vdW-DF-cx predicts that Ta4Nb4MnFe (Cmmm) (+2.4% uniaxial strain along [010]) has an average DOS within approximately ±0.2 eV of the Fermi level of 0.780 states/eV per atom. r²SCAN predicts that NbZn₂Ag (P4/mmm) (constrained to the NbAu₂Ag lattice) has an average DOS within approximately ±0.2 eV of the Fermi level of 0.424 states/eV per atom, a mean Fermi velocity ⟨vF⟩ of 5.872 10⁵ m/s, a free-carrier plasma energy averaged over all directions of 5.227 eV, an ab-plane unscreened plasma frequency of 5.655 eV, a Drude ħω_p (c-axis component) of 4.241 eV and an orientation-averaged ρλ product of 12.87 10⁻¹⁶ Ω m².